Simulation summary

LaCo2B2 (I4/mmm), +1.5% uniaxial strain along [001] / LAK / density of states within about 0.2 eV of the Fermi level 0.418 states/eV per atom
Br6C6 (P2_1/c, No. 14), in the unit cell of C6I6 / BEEF-vdW (remark: doubtful) / hole mass (harmonic mean over directions) 3.359 m_e
Al4Co5Ni (P4/mmm, No. 123), P = 5 GPa / DFT-PBEsol / reflectance at 589 nm 55.72 % / refractive index at 589 nm 2.408 / extinction coefficient at 589 nm 3.184 / refractive index at 193 nm 2.091 / extinction coefficient at 193 nm 2.040
In3KP2Te2 (P-4m2, No. 115) / DFT-PBEsol (remark: doubtful: the cell is unstable against strain in DFT) / elastic constant C11 67.92 GPa / elastic constant C12 11.71 GPa / elastic constant C13 27.63 GPa / elastic constant C33 62.91 GPa / elastic constant C44 -78.78 GPa
zinc-blende titanium(IV) carbide (F-43m, No. 216) / DFT-HSE06 (remark: doubtful: it includes the strain energy of another functional's geometry) / formation energy -0.3 eV/atom [experimental value: TiC (Fm-3m): formation enthalpy = -183.7 kJ/mol (298 K, composition close to stoichiometric)]
C6H16B2Cl4N2 (P-1, No. 2), +3% equibiaxial strain in (001) / rVV10 (remark: doubtful) / hole mass (harmonic mean over directions) 4.157 m_e
tetragonal dichromium boride, P = 3 GPa / DFT-PBEsol / density of states within about 0.2 eV of the Fermi level 0.852 states/eV per atom
CuLa2Ni (Fm-3m, No. 225) / SevenNet-0 (machine-learned potential) (remark: without LO-TO splitting) / highest zone-center phonon 91 cm-1